{"compound": "FeSeO4", "space_group": "#62", "method": "r2SCAN+U", "average Bader volume of Fe [Å^3]": 10.0, "average Bader volume of Se [Å^3]": 8.1, "average Bader volume of O [Å^3]": 14.8}
{"compound": "CsAuF3", "space_group": "#12", "method": "r2SCAN meta-GGA", "average Bader volume of Cs [Å^3]": 36.4, "average Bader volume of Au [Å^3]": 21.2, "average Bader volume of F [Å^3]": 15.6}
{"compound": "C8H8Cl2Pt", "space_group": "P21/c", "method": "r2SCAN+rVV10", "average Bader volume of Pt [Å^3]": 18.4, "average Bader volume of C [Å^3]": 9.9, "average Bader volume of H [Å^3]": 5.9, "average Bader volume of Cl [Å^3]": 30.8}
{"compound": "LaRhBi2", "space_group": "#129", "method": "r2SCAN+rVV10", "average Bader volume of La [Å^3]": 22.7, "average Bader volume of Rh [Å^3]": 20.4, "average Bader volume of Bi [Å^3]": 31.4}